r2SCAN run on 3C-SiC:Te (F-43m, [Te] = 3.0×10²¹ cm⁻³, 6.25% of Si sites), neutral dopants arranged periodically, fixed undoped r2SCAN cell, without spin-orbit interaction (remark: not checked against measurements) finished: number of conduction-band electrons per donor = 2
PBEsol run on (301) AlRu surface [#221], unreconstructed, vicinal to Al-ended (100), lowest-energy edge termination in PBEsol at midway chemical potentials, whose least coordinated atom is Al with 6 neighbours, with 0.5 more Al atoms per period than the crystal and its terraces would have (remark: not checked against measurements) finished: E_vac − EF = 3.8 eV
RPBE//r2SCAN+rVV10 run on Si(111), with one H on each top Si atom, etch step (*Si)3Si• + HCl(g) → (*Si)3SiCl + H(g) (the dangling bond taking Cl from HCl), 1.15 nm² cell (remark: r2SCAN+rVV10 missed its lab check on barriers; semilocal DFT tends to lower or remove radicals' barriers) finished: Ea (from the adsorbed state) = 0.86 eV, transition-state energy minus the sum of the isolated reactant energies = 0.83 eV, Ea,rev (from adsorbed products) = 0.23 eV
RPBE//rev-vdW-DF2 run on the reaction CHCHNH* → CHCHN* + H* on Al/Ni-terminated NiAl(110) (remark: not checked against measurements) finished: energy of reaction with all species adsorbed separately = 0.45 eV
PBEsol (partly with r2SCAN force constants) + T-matrix and Boltzmann transport run on alpha-Ge, interstitial C atom (C_{i}), 1 × 10²⁰ cm⁻³ defects in the +1 charge state, 1 unpaired electron each, excluding scattering by free carriers (remark: the same calculation in r2SCAN missed its lab check on dopants that give free carriers; leaves out scattering by the defect's spin or reorientation; rough, as its electronic state depends on the k-points; the host's gap nearly or wholly closes in this functional; the force constants are rough; sensitive to a small gap between the defect's levels) finished: mean phonon-defect scattering rate τ⁻¹ at a frequency of 0.5 THz = 0.17 ns⁻¹, mean phonon-defect scattering rate τ⁻¹ at a frequency of 1 THz = 4.6 ns⁻¹, mean phonon-defect scattering rate τ⁻¹ at a frequency of 1.5 THz = 120 ns⁻¹, mean phonon-defect scattering rate τ⁻¹ at a frequency of 2 THz = 71 ns⁻¹, mean phonon-defect scattering rate τ⁻¹ at a frequency of 3 THz = 50 ns⁻¹, mean phonon-defect scattering rate τ⁻¹ at a frequency of 4 THz = 8.5 ns⁻¹
r2SCAN-D4//ωB97X-D3(BJ) run on gas-phase dissociation InCl3(NCMe) → InCl3 + MeCN, NCMe: acetonitrile (remark: not checked against measurements) finished: bond dissociation energy D_0 = 0.95 eV
r2SCAN run on amorphous indium gallium zinc oxide with an atomic ratio of In:Ga:Zn = 1:3:6, O atom (bonded to 1 In and 2 Zn; 2.76 Å from the defect) at interstitial H (charge +1; as a hydroxyl; nearest metals Ga at 2.3 Å, Zn at 2.5 Å, In at 2.6 Å, In at 2.9 Å and Ga at 2.9 Å) (remark: such values missed their lab check; a learned potential made the glass) finished: ¹⁷O quadrupolar coupling constant C_Q = 5.57 MHz, electric field gradient asymmetry parameter = 0.43
HSE06 run on single oxygen vacancy with an added NH unit near the amorphous Al2O3/amorphous InGaZn4O7 heterointerface, in the amorphous Al2O3, 0.1 Å away from interface 1 (remark: one site in one model) finished: total spin magnetisation in charge state +2 = 0.00 μ_B
r2SCAN run on SiTi [#62], free-standing 0.5 nm thick (001) film, 8 atomic layers thick, each surface Si/Ti-terminated and cut 1.13 Å above the underlying Si/Ti layer, T = 300 K, current in the [010] direction (remark: not checked against measurements) finished: conductance per unit width in the ballistic limit (Fermi energy shifted by -0.2 eV) = 4.11 G₀/nm, conductance per unit width in the ballistic limit (Fermi energy shifted by -0.1 eV) = 4.88 G₀/nm, conductance per unit width in the ballistic limit (Fermi energy shifted by +0.1 eV) = 4.54 G₀/nm, conductance per unit width in the ballistic limit (Fermi energy shifted by +0.2 eV) = 4.68 G₀/nm
DD-PBE0 on r2SCAN geometries run on interstitially incorporated La in amorphous La2O3, defect charge +3, ensemble average over cells (remark: not checked against measurements; a learned potential made the glass; a saddle is unconfirmed; may be too low, as a lower state was found; a lower path may be missing) finished: diffusion barrier for 10 Å of travel starting at the global-minimum site = 5.85 eV
r2SCAN run on In-Zn-O in the amorphous phase (In:Zn at. ratio 1:1), O atom (bonded to 1 In and 3 Zn; 2.77 Å from the defect) at an O vacancy (charge +2; the missing O was bonded to 1 In and 3 Zn; nearest metals Zn at 2.0 Å, Zn at 2.2 Å, Zn at 2.5 Å, In at 2.6 Å and Zn at 3.4 Å) (remark: such values missed their lab check; a learned potential made the glass) finished: ¹⁷O quadrupolar coupling constant C_Q = -2.45 MHz, electric field gradient asymmetry parameter = 0.58
LAK with a full core hole on r2SCAN geometries run on amorphous indium gallium zinc oxide with an atomic ratio of In:Ga:Zn = 1:1:2, O atom (neighbours Zn at 1.94 Å (which has 4 O), In at 2.13 Å (5 O), In at 2.27 Å (4 O), In at 2.38 Å (5 O); 3.78 Å from the defect) at an O vacancy (charge 0; the missing O was bonded to 2 In and 1 Ga; nearest metals In at 2.0 Å, In at 2.4 Å, Ga at 2.6 Å, Zn at 3.1 Å and In at 3.8 Å) (remark: such values missed their lab check; a learned potential made the glass) finished: O K-edge XANES onset shift (same atom, with defect minus without) = 0.01 eV, O K-edge absorption centroid shift relative to the same atom without the defect = -0.03 eV
HSE06 run on 2H-S2W [#194], substitutional Na on the W site (Na_{W}) (remark: a less sure level) finished: (1-/0) thermodynamic transition level above the valence band edge = 0.19 eV, (1-/0) thermodynamic transition level below the conduction band edge = 1.40 eV, (2-/1-) thermodynamic transition level above the valence band edge = 0.98 eV, (2-/1-) thermodynamic transition level below the conduction band edge = 0.61 eV
ωB97M-V//ωB97X-D3(BJ) run on dissociative ionization of gas-phase SiF(NH2)2 by electron impact to give Si(NH2)2⁺ + F + 2e⁻ (remark: not checked against measurements) finished: thermochemical threshold Eth(0 K) = 12.67 eV
transition-state theory on optB88-vdW//r2SCAN+rVV10 run on clean Ru(0001) surface, reaction MoO2Cl2 → MoOCl2* + O* at a full inhibitor layer of ethanol (bound by EtOH → C2H5O* + ½ H2; 5.7 per nm²), less one molecule per cell,, 1.57 nm² surface unit cell, gas-phase pressure of 10 Pa (remark: not checked against measurements; from a constrained structure, not a true saddle; its electronic state is in doubt; the inhibitors move aside, over an unknown barrier; the rate leaves out the wait in a deeper state, so may be far too fast; the top may be a constrained point on the way into the layer; with estimated vibrations) finished: log10 of the backward rate constant (s⁻¹) at 400 °C = 0.5
DD-PBE0 run on hole-induced peroxide defect (self-trapped holes, net charge +2) in amorphous In-Ga-Zn oxide of atomic ratio In:Ga:Zn = 1:4:1, on atoms within a few Å of an O site at the VBM, initially bonded to Ga (1.82 Å), Ga (1.91 Å) and In (2.10 Å), EF at the CBM, relative to the defect-free film (remark: a learned potential made the glass; not checked against measurements, and a related check on crystals missed; one site in one model; includes a lasting rearrangement of the glass) finished: defect formation energy E^f[X^q] for q = +2 = 4.87 eV